1. CuBeTe2 in I-42d, #122: optB86b-vdW volume per atom 23.7 Å3/atom
2. Bi2Mg14Th2O21 in C2/m: r2SCAN+U volume per atom 11.3 Å3/atom
3. CuReO4 in Pnma: r2SCAN+U+rVV10 volume per atom 13.7 Å3/atom
4. BaCu2GeSe2S2 in Ama2, #40: DFT-r2SCAN volume per atom 23.8 Å3/atom
5. ordered MgTe0.8Se0.2 in R3m, #160: HSE06+D3 volume per atom 23.5 Å3/atom
6. Ru15RhSi16H in I4mm, #107, no spin: DFT-r2SCAN volume per atom 12.2 Å3/atom
7. Ga5Al3GeO14 in Cm, #8: DFT-r2SCAN volume per atom 10.2 Å3/atom
8. Co9Ti3Si16B2O50 in P1, #1: r2SCAN+U+rVV10 volume per atom 16.2 Å3/atom